Calculated properties

According to ωB97M-V/SMD//B3LYP-D4 with no outer waters, the [Sc(C₅H₇O₂)(H₂O)₅]²⁺ complex in water (capped trigonal prismatic, singlet, ligand bound by 2 carbonyl O; ligand, in any protonation state: acetylacetonate) has a Wiberg bond order from Sc to the ligand's carbonyl O of 0.49, a lowest Wiberg index between scandium and an aqua ligand of 0.28 and a highest WBI among the Sc–H2O bonds of 0.34.